A tungsten dopant on a hafnium site next to the oxygen self-interstitial in m-HfO2 (charge -1, spin 1/2, about C1 symmetry, nucleus: O with 1 W at 2.05 Å, 2 Hf at 2.06 to 2.09 Å and 1 O at 2.33 Å, 2.05 Å from the atom with the most spin) was studied in HSE06 hybrid DFT, where its ¹⁷O isotropic hyperfine coupling constant equals -0.92 MHz, its ¹⁷O anisotropic HFCC A_aniso (A∥ = A_iso + 2A_aniso) equals -3.66 MHz, its site spin magnetisation (Voronoi-cell integration) equals 0.017 electrons and its spin-up minus spin-down p occupation in the atom's PAW sphere equals 0.002 electrons.
A gallium dopant on a zirconium site next to a tantalum dopant on a zirconium site in monoclinic ZrO2 (charge +1, spin 1/2, about C1 symmetry, nucleus: O with 1 Ga at 2.15 Å and 2 Zr at 2.27 to 2.30 Å, with the most spin) was studied in PBEsol on HSE06 geometries (remark: a lower, rearranged state exists), where its ¹⁷O isotropic hyperfine coupling constant equals -22.7 MHz, its ¹⁷O anisotropic HFCC A_aniso (A∥ = A_iso + 2A_aniso) equals -88.1 MHz, its ¹⁷O quadrupole coupling constant equals -8.52 MHz and its site spin magnetisation (Voronoi-cell integration) equals 0.613 electrons.
S on O's site in HfZrO4 (Pc) (polar orthorhombic phase, Hf and Zr in alternate (001) planes, charge -1, spin 1/2, on the O site with 1 Hf and 2 Zr at a mean 2.11 Å, about C1 symmetry, nucleus: O with 2 Zr at 2.01 to 2.28 Å and 1 Hf at 2.07 Å, 2.28 Å from the atom with the most spin) was studied in r²SCAN on HSE06 geometries (remark: in a test radical the isotropic part was over 25% off the all-electron value), where its ¹⁷O isotropic hyperfine coupling constant equals -7.67 MHz and its ¹⁷O anisotropic HFCC A_aniso (A∥ = A_iso + 2A_aniso) equals -1.95 MHz.
A nitrogen dopant on an oxygen site next to an aluminum vacancy in theta-Al2O3 (C2/m) (charge +3, spin 1/2, on the Al site with 4 O at a mean 1.77 Å and the O site with 3 Al at a mean 1.83 Å, about Cs symmetry, nucleus: O with 4 Al at 1.82 to 2.03 Å, 3.23 Å from the atom with the most spin) was studied in DD-PBE0 on HSE06 geometries, where its ¹⁷O isotropic hyperfine coupling constant equals -2.21 MHz, its ¹⁷O anisotropic HFCC A_aniso (A∥ = A_iso + 2A_aniso) equals -0.90 MHz, its ¹⁷O quadrupole coupling constant equals -0.96 MHz and its site spin magnetisation (Voronoi-cell integration) equals 0.003 electrons.
A fluorine dopant on an oxygen site next to the hydrogen interstitial in cubic Y2O3 (Ia-3) (charge -1, spin 1/2, about C1 symmetry, nucleus: O with 4 Y at 2.22 to 2.30 Å, 4.05 Å from the atom with the most spin) was studied in HSE06 hybrid DFT, where its ¹⁷O isotropic hyperfine coupling constant equals -14.9 MHz, its ¹⁷O anisotropic HFCC A_aniso (A∥ = A_iso + 2A_aniso) equals -3.47 MHz, its site spin magnetisation (Voronoi-cell integration) equals 0.064 electrons, its s-projected spin magnetization within the atom's PAW sphere equals 0.002 electrons and its spin-up minus spin-down p occupation in the atom's PAW sphere equals 0.013 electrons.
A molybdenum dopant on a titanium site in rutile (TiO2) (charge +1, spin 1/2, about Cs symmetry, nucleus: O with 1 Mo at 1.96 Å and 2 Ti at 1.97 to 2.01 Å, 1.96 Å from the atom with the most spin, mean of 2 alike) was studied in PBEsol on HSE06 geometries (remark: its structure isn't quite that of the measured centre), where its ¹⁷O isotropic hyperfine coupling constant equals 2.57 MHz, its ¹⁷O anisotropic HFCC A_aniso (A∥ = A_iso + 2A_aniso) equals -6.29 MHz, its ¹⁷O quadrupole coupling constant equals -1.33 MHz and its site spin magnetisation (Voronoi-cell integration) equals 0.042 electrons.
A lithium dopant on a gallium site next to a tin dopant on a gallium site in β-Ga2O3 (C2/m) (charge 0, spin 1/2, on the Ga site with 6 O at a mean 2.00 Å and the Ga site with 6 O at a mean 2.00 Å, about C1 symmetry, nucleus: O with 3 Ga at 1.84 to 1.96 Å, 2.98 Å from the atom with the most spin) was studied in r²SCAN on HSE06 geometries (remark: in a test radical the isotropic part was over 25% off the all-electron value), where its ¹⁷O isotropic hyperfine coupling constant equals -8.65 MHz and its ¹⁷O anisotropic HFCC A_aniso (A∥ = A_iso + 2A_aniso) equals -7.39 MHz.
Hf on Si's site next to S on O's site in α-quartz SiO2 (P3221) (charge -1, spin 1/2, about C1 symmetry, nucleus: O with 2 Si at 1.60 to 1.64 Å, 3.46 Å from the atom with the most spin) was studied in HSE06 hybrid DFT (remark: this charge is never the stable one), where its ¹⁷O isotropic hyperfine coupling constant equals -92.8 MHz, its ¹⁷O anisotropic HFCC A_aniso (A∥ = A_iso + 2A_aniso) equals -3.90 MHz, its ¹⁷O quadrupole coupling constant equals -5.23 MHz, its EFG asymmetry parameter η equals 0.06, its site spin magnetisation (Voronoi-cell integration) equals 0.068 electrons and its s-projected spin magnetization within the atom's PAW sphere equals 0.010 electrons.